Simulation summary

At the DFT (PBEsol) level, Y5Pd2Te2 in Cmce shows an energy of formation of -1.02 eV/atom.
At the r2SCAN meta-GGA level, Ag3SnTe3(1 1 0) surface in P2_1/c, monoclinic (remark: perhaps lowered by a distortion) shows a surface energy of 0.07 J/m2.
At the r2SCAN meta-GGA level, MoOsZn4 in F-43m shows an energy of formation of 0.13 eV/atom.
At the r2SCAN+rVV10 level, NiGa11Se30(0 1 0) surface in P1, triclinic shows a surface energy of 0.16 J/m2.
At the band alignment in G0W0 (on r2SCAN's bands) level, dolomite-type Mg0.5Cd0.5CO3(10-14) surface shows an ionisation energy by G0W0 at the most stable face of 9.04 eV and an electron affinity by G0W0 at the most stable face of 2.01 eV.
According to r2SCAN+rVV10, Ho3GeTe2 in Fddd, orthorhombic has an energy of formation of -1.51 eV/atom.
According to r2SCAN meta-GGA, GeSi2O6 in C2/c has an elongation of the equilibrium shape of 1.59, a flatness of the equilibrium shape of 1.929, a share of the equilibrium shape on its main form of face of 80 %, a mean surface energy of the equilibrium shape of 0.88 J/m² and a formation energy of a 5 nm particle of -2.449 eV per atom.
At the r2SCAN meta-GGA level, perovskite CaPbO3 shows a density of 7.17 g/cm³, an energy above competing phases of 17 meV/atom and a cohesive energy of 4.63 eV/atom.
At the r2SCAN meta-GGA level, TaBeGa(3 1 -1) surface in C2/m, monoclinic shows a work function of 4.57 eV.
According to r2SCAN+U+rVV10, VO in Pmmn, orthorhombic has an energy of formation of -2.15 eV/atom. Measurements on VO (face-centred cubic, Fm-3m) find a formation enthalpy of -2.238 eV/atom (298 K).
According to r2SCAN meta-GGA, Sr16V12O39 in P1, triclinic has an energy of formation of -3.03 eV/atom.
According to PBE0, AgHf7O16 in P1, triclinic has a computed least direct gap of 3.07 eV, a density of 9.97 g/cm³ and an energy above competing phases of 142 meV/atom.
At the HSE06 hybrid DFT level, orthorhombic CaZrO3 in Pnma, orthorhombic shows a computed least direct gap of 5.66 eV.
According to RPBE, TaNiAs(1 1 2) surface in Pnma, orthorhombic has an adsorption energy of H by RPBE of -0.771 eV.
At the the study of adsorption in BEEF-vdW (on RPBE's structures) level, Y2Ge(10-10) surface in P-62m, hexagonal shows a spread of the adsorption energy of O over BEEF-vdW's ensemble of 0.48 eV.
At the HSE06 hybrid DFT level, rhombohedral GeTe shows a computed least direct gap of 0.95 eV.
At the r2SCAN meta-GGA level, ZrTa2C3 in P-3m1, trigonal shows a density of 11.59 g/cm³, an energy above competing phases of 0 meV/atom, a cohesive energy of 8.24 eV/atom and a states at Fermi level of 0.27 per eV per atom.
According to r2SCAN+rVV10, TiMo3As4 in Pm, monoclinic has a net moment of 0.00 μB/atom.
At the r2SCAN meta-GGA level, La2RhAl4Si2 in I4/mmm, tetragonal (remark: the magnetic order is undecided) shows a largest atomic moment of 0.12 μB, a magnetisation of 0.05 T and a size of the spin polarisation at Fermi level of 8 %.
At the HSEsol level, CdIn2Br4 in Pbam, orthorhombic shows a computed least direct gap of 2.51 eV, a computed band gap with spin-orbit coupling of 2.48 eV, a density of 4.90 g/cm³ and an energy above competing phases of 15 meV/atom.
According to the study of a defect (r2SCAN, against HSE06's band edges), an Au interstitial (Au_i) in La3Al5O12 garnet has a defect's formation energy in mid-gap, under the growth that favours it of 4.63 eV and a mid-gap cost of interstitial Au from its element of 4.63 eV.
According to r2SCAN meta-GGA, TmCu4Ag in F-43m, cubic has a volume of 14.5 Å³/atom.
At the r2SCAN+rVV10 level, SrPdIn4 in Cmcm, orthorhombic shows a shear modulus of 30 GPa and a Young's modulus of 77 GPa.
At the r2SCAN meta-GGA level, Ba2Zn(PO4)2 in P2_1/c, monoclinic shows a volume of 15.2 Å³/atom.